{"compound": "a free-standing (110) film of 10 cation layers cut from rock salt (Fm-3m) GaN", "system": "2×2 cell, with 5 H2O taken up on each face per 50 Å² cell", "method": "r2SCAN on r2SCAN+rVV10 geometries", "remark": "not checked against measurements; sensitive to the arrangement of H", "absolute electrostatic potential energy difference between the vacuum regions on either side of the slab [eV]": 0.02}
{"compound": "free-standing rock-salt (Fm-3m) ZnO(110) slab with 10 cation layers", "system": "2×2 lateral supercell (A = 51 Å²), top and bottom surfaces each carrying 5 H2O", "method": "r2SCAN+rVV10", "remark": "not checked against measurements; some molecules are loosely bound and turn easily; sensitive to the arrangement of H", "absolute electrostatic potential energy difference between the vacuum regions on either side of the slab [eV]": 0.01, "ionisation energy change ΔIE from the bare film (bulk band-edge reference, two-face average) [eV]": -0.31}
{"compound": "suspended 12-cation-layer-thick TiO2 membrane cut parallel to the (110) plane of anatase (I41/amd)", "system": "after adsorption of 1 HF per 25 Å² on each of the two surfaces", "method": "r2SCAN+rVV10", "remark": "not checked against measurements; sensitive to the arrangement of H", "absolute electrostatic potential energy difference between the vacuum regions on either side of the slab [eV]": 0.01, "ionisation energy change ΔIE from the bare film (bulk band-edge reference, two-face average) [eV]": 1.93}
{"compound": "substrate-free ZrO2 film with a thickness of 6 cation layers, cut parallel to the (010) plane of the polar Pca21 crystal", "system": "top and bottom surfaces each with 4 adsorbed H2O per 27 Å² cell, polar direction c", "method": "r2SCAN+rVV10", "remark": "not checked against measurements; some molecules are loosely bound and turn easily; sensitive to the arrangement of H", "absolute electrostatic potential energy difference between the vacuum regions on either side of the slab [eV]": 0.02}
{"compound": "substrate-free HfO2 film 8 cation layers thick, cut parallel to the (210) plane of the antipolar Pbca crystal", "system": "indexed with a = 10.0 Å, b = 5.2 Å, c = 5.0 Å, coverage of 3 H2O per 73 Å² on each surface", "method": "r2SCAN+rVV10", "remark": "not checked against measurements; sensitive to the arrangement of H", "absolute electrostatic potential energy difference between the vacuum regions on either side of the slab [eV]": 0.01, "ionisation energy change ΔIE from the bare film (bulk band-edge reference, two-face average) [eV]": 0.37}
{"compound": "unsupported (101) nanosheet comprising 5 cationic layers of t-Hf0.5Zr0.5O2 (P42/nmc)", "system": "indexing cell: 3.6 × 3.6 × 5.2 Å, cation order: alternating Hf/Zr planes, H2O coverage: 3 per 45 Å² cell on each face", "method": "r2SCAN+rVV10", "remark": "not checked against measurements; it may have no barrier to the lower form; sensitive to the arrangement of H; only metastable", "absolute electrostatic potential energy difference between the vacuum regions on either side of the slab [eV]": 0.07}